{"formula": "ZrVTe4", "sg": "P2/m", "case": "sheet, 1 layer", "xc": "rVV10", "net magnetic moment [μB/atom]": 0.24}
{"formula": "TaVMo6", "sg": "P4/mmm", "case": "Sc substituting for Ta, 1 in 4", "xc": "HSE06", "density of states within about 0.4 eV of the Fermi level [states/eV per atom]": 0.457}
{"formula": "ZrSn2S2Se4", "sg": "Cm", "case": "sheet, 2 layers", "xc": "LDA", "remark": "doubtful", "electron affinity [eV]": 5.96}
{"formula": "RuRh2Pt", "sg": "I-4m2", "case": "neutral Pt-on-Ru antisite, 32-atom cell, from the pure elements", "xc": "PET-MAD-S 1.6 (machine-learned potential)", "formation energy [eV]": -0.37}
{"formula": "Au2Pt", "sg": "I4/mmm", "case": "point defect Au_i^0, periodic cell with 27 atoms", "xc": "r2SCAN-L", "remark": "doubtful", "density of states within about 0.4 eV of the Fermi level [states/eV per atom]": 0.549}
{"formula": "Co2PdNi5", "sg": "R3m", "xc": "PBEsol", "bulk modulus [GPa]": 226}
{"formula": "IrPd3Ge2Si2", "sg": "Pm", "xc": "PET-OMAD-S (machine-learned potential)", "shear modulus (Hill average) [GPa]": 59.37, "Young's modulus (Hill average) [GPa]": 158.6, "Poisson's ratio (Hill average)": 0.335}
{"formula": "CsTeTl", "sg": "P3m1", "case": "(11-20) surface, thickness t = 14.9 Å", "xc": "r2SCAN+SOC", "electron affinity [eV]": 1.94}
{"formula": "Cs2H2S4Th", "sg": "P-1", "case": "(110) surface, thickness t = 9.8 Å", "xc": "optPBE-vdW", "electron affinity [eV]": 2.31}
{"formula": "HfMoZnZr", "sg": "P4mm", "case": "point defect Nb_Zr, site fraction 1/8", "xc": "PBEsol", "substitution energy [eV]": 0.23}
{"formula": "B7N4P3", "sg": "Cm", "case": "atomically thin sheet, 2L", "xc": "HISS", "calculated band gap [eV]": 2.20}
{"formula": "Y3Co2", "case": "(0001) film, about 12 Å thick", "xc": "r²SCAN", "density of states within about 0.2 eV of the Fermi level [states/eV per atom]": 0.738}
{"formula": "MnCo2Sn", "sg": "Fm-3m", "xc": "r2SCAN+rVV10", "density of states within about 0.4 eV of the Fermi level [states/eV per atom]": 0.539, "spin polarisation near the Fermi level [%]": 2.51, "largest spin moment on one atom [μB]": 3.439, "experiment": "ordered moment = 4 μB (L2_1, for Mn)"}
{"formula": "La2Mn2CGe2", "sg": "C2/m", "case": "(010) surface, 10.2 Å film", "xc": "HSE06", "net magnetic moment [μB/atom]": 1.03}
{"formula": "TaW7", "sg": "Pm-3", "case": "point defect Zr_Ta, site fraction 1/8", "xc": "OFR2", "remark": "doubtful", "density of states within about 0.4 eV of the Fermi level [states/eV per atom]": 0.522}
{"formula": "Ca2MgO6Ru", "sg": "C2/m", "case": "point defect Sr_Mg, site fraction 1/4", "xc": "PBEsol", "density of states within about 0.4 eV of the Fermi level [states/eV per atom]": 0.374, "spin polarisation near the Fermi level [%]": 61.99, "net spin moment of the cell [μB]": 7.962, "largest spin moment on one atom [μB]": 1.057}